| Crystal | Symmetry | Case | Theory | Remark | Isotropic part of the zinc-67 hyperfine coupling [MHz] | Axial hyperfine parameter b(⁶⁷Zn) (where A∥ = a + 2b) [MHz] |
|---|---|---|---|---|---|---|
| wurtzite ZnO | P6₃mc | copper substitutional on zinc paired with a missing oxygen atom (CuZn–VO), charge 0, spin 1/2, about Cs symmetry, nucleus: Zn with 3 O at 2.00 to 2.01 Å, 2.99 Å from the atom with the most spin | DD-PBE0 on HSE06 geometries | this charge is never the stable one; the isotropic part lacks core polarization | -2.96 | 0.26 |